First-principles data

* reaction Ir(MeCp)(chd)* → Ir(cyclo[C(CH2)CHCHCHCH])(chd)* + H* on Ir(111) precovered with 5.0 O per nm², 1.61 nm² cell, chd: 1,3-cyclohexadiene: harmonic transition-state theory on optB88-vdW//rev-vdW-DF2 (remark: the same calculation in rev-vdW-DF2 missed its lab check on clean surfaces' barriers; any barrier to entering the layer is left out; may be too fast, as any rise to the separated fragments isn't counted) log10 of the reaction probability per collision from the gas (300 °C, if the layer doesn't block it) -0.1
* an isolated pair of neutral N and Ti atoms, lowest electronic state found, spin-unrestricted: scalar-relativistic LDA (remark: unlike r2SCAN's) net number of unpaired spins (0.45 Å apart) 1, net number of unpaired spins (0.8 Å apart) 1
* Al2O3(s) in R-3c, etch reaction 1/2 Al2O3(s) + 3 CH3OH(g) → Al(OCH3)3(g) + 1.5 H2O(g): rev-vdW-DF2//r2SCAN+rVV10 (remark: only r2SCAN+rVV10 has a lab check's verdict) overall reaction energy per atom removed 2.15 eV
* gaseous WS⁻, quartet, anion of: tungsten monosulfide: ωB97X-D3(BJ) (remark: a ground state's spin is unsure) Hirshfeld charge on the W atom -0.47 e, Hirshfeld charge on the S atom -0.53 e, Hirshfeld spin population on the W atom 2.97, Hirshfeld spin population on the S atom 0.03